Task: estimate the HSE06 result for BaScCuSe3 (Cmcm) (-3% uniaxial strain along [100]).
Answer: calculated band gap 1.31 eV

Q: What does rSCAN give for CsK2AsO4 (I-42m) (remark: doubtful: it includes the strain energy of another functional's geometry)?
A: The formation energy is -1.81 eV/atom.

Q: What does PBEsol give for CdHg7Te8 (C2/m) (at 0.5 GPa)?
A: The longest distance from Hg to its first shell of neighbours is 3.032 Å and the change in volume is -0.841 %.

Q: What does PBEsol give for CaCoIn intermetallic (No. 62) (under an applied pressure of 1.5 GPa)?
A: The volume is 19.6 Å³/atom.

Task: estimate the PBEsol result for TiTa4Fe5 intermetallic (No. 123) (ε_biax = -2.4% in the (001) plane).
Answer: strain normal to the (001) plane 2.634 %

Task: estimate the r2SCAN result for Ti3Co2Cu (P-3m1).
Answer: magnetic moment 0.15 μB/atom

Q: What does MACE-MPA-0 (machine-learned potential) give for In2CoNi9 intermetallic (No. 123)?
A: The elastic constant C44 is 102.7 GPa, the Poisson's ratio (Hill average) is 0.301, the longitudinal speed of sound in a polycrystal is 5.433 km/s, the transverse speed of sound in a polycrystal is 2.899 km/s and the elastic Debye temperature is 417.3 K.

Q: What does PBEsol give for the rubidium niobium vanadium sulfide Rb2NbVS4 (No. 187) (remark: without LO-TO splitting)?
A: The highest zone-center phonon is 428 cm-1.